[LDA] ScHI2 (Cmcm): directional harmonic mean hole mass ⟨1/m_h*⟩⁻¹ = 1.043 m0
[HSE06] ZnAg4Sc5 (P4/mmm), (1 0 1) facet, 9.9 Å thick film: vacuum work function = 3.54 eV
[SevenNet-l3i5 (machine-learned potential)] EuNiGe3 (I4mm), (100) surface, 8.6 Å film: surface formation energy = 0.63 J m⁻²
[rVV10] TaMnTe2 (P21/c), sheet, 1 layer: cleaving energy = 0.47 J m⁻²